With DFT-r2SCAN, we obtain for C on O's site next to interstitial Li in α-quartz SiO2 in P3221 (net spin 1 μB at charge +2 and 2 μB at charge +1, in a metastable form at charge +2) (remark: one charge is never the lowest (negative U); it has rearranged away from the named sites; the pair isn't bound at some charges; this method missed its lab check) a charge-state transition level (2+/+) referenced to the VBM of 0.02 eV and a charge-state transition level (2+/+) under the CBM of 6.58 eV.

Calculations on a substitutional Pt impurity complexed with a substitutional In impurity (PtSi–InSi) in diamond cubic silicon in No. 227 (charge 0, spin 1/2, about Cs symmetry, nucleus: Si with 1 Pt at 2.34 Å and 3 Si at 2.34 to 2.35 Å, with the most spin) with DFT-HSE06 (remark: the isotropic part lacks core polarization) yield an isotropic hyperfine constant a(²⁹Si) of -70.9 MHz and a ²⁹Si dipolar hyperfine coupling T (A∥ = a_iso + 2T) of -26.2 MHz.